At the HSE06 level, the Mn-vacancy pair (MnGa–VGa) in gallium nitride (GaN) (charge -3, spin 2, about Cs symmetry, nucleus: Ga with 4 N at 1.92 to 1.96 Å, 3.19 Å from the atom with the most spin, mean of 2 alike) (remark: may be spin-contaminated; the isotropic part lacks core polarization) shows an isotropic ⁶⁹Ga hyperfine coupling a of 8.97 MHz and an axial ⁶⁹Ga hyperfine coupling b (A∥ = a + 2b) of 0.66 MHz.